Calculated properties

Compound & Symmetry & System & Theory & Mean B–N distance (defect B to 3 N neighbours) [angstrom] \\
\hline
wurtzite gallium nitride & P6_3mc, No. 186 & boron atom occupying a gallium lattice site next to a nitrogen monovacancy (BGa–VN), charge +3, Cs symmetry & RPBE at r2SCAN's lattice & 1.520 \\